First-principles data

HSE06 hybrid DFT gives CuSbTe2 [Pnma] a theoretical direct band gap of 1.05 eV and a theoretical E_g (with SOC) of 0.63 eV. DFT (HSE06) predicts that LiNiSnO4 [Imma] (start: HSE06) has a HSE06 starting-point band gap for G0W0 of 2.04 eV. r2SCAN meta-GGA predicts that interstitial O in tetragonal HfTa2N [No. 129] (remark: with one N atom pushed out of its site, sensitive to the k-mesh, with the framework broken) has a binding energy of a single interstitial O atom of 4.27 eV. r2SCAN meta-GGA predicts that the (301) surface of HgO [I4/mmm] (remark: perhaps lowered by a distortion) has a γ_surf of 0.25 J/m^2.